DFT results

formula	case	theory	remark	result
clean GaN(10-10)	ordered monolayer of the phosphonic acid C4H11O3P (R-PO(OH)2 → RPO3H* + H*, R = butyl, H* on a surface anion), 2.43 molecules per nm², 2 per cell	rev-vdW-DF2	this kind of calculation missed its lab check; such changes were mostly too negative; protons moved, so the layer isn't quite the equation's product	vacuum level shift ΔE_vac on coating, excluding band bending 0.50 eV
clean wz-ZnO(10-10) surface	B atom (in BCl2; bonded to 2 Cl, and to O of the surface) of reacted BCl3 (split into BCl2 (on O and Zn) and Cl (on Zn)), coverage 0.75 per nm²	HSE06 ΔSCF on r²SCAN+rVV10 geometries	its lab check passed, but had no case like this; other products may be lower; less sure, as electrons probably drifted into a level that the hole pulls down	B 1s binding energy (referenced to the vacuum level of the adsorbate-free surface, calibrated to one measured line) 198.62 eV
cubic yttrium oxide	Hf-H pair (Hf_Y–H_i), charge -1, C1 symmetry, local vibrational mode: the 3rd highest of 3	r2SCAN	-	fractional contribution of the defect's hydrogen atom to the kinetic energy of the mode 0.94; tilt of the defect H atom's oscillation direction away from ⟨111⟩ 4 degrees
bare Nb(110)	ordered monolayer of the carboxylic acid C5H10O2 (R-COOH → RCOO* + ½ H2, R = butyl), 4.34 molecules per nm², 1 per cell	rev-vdW-DF2	not checked against measurements; a carboxylate has bent over, and binds through its carbon too	ΔE_rxn per molecule (vs uncoated surface + gas, negative if favourable) -3.41 eV; SAM formation energy per area vs the unfunctionalized surface and gas-phase precursor (favorable when negative) -14.8 eV/nm²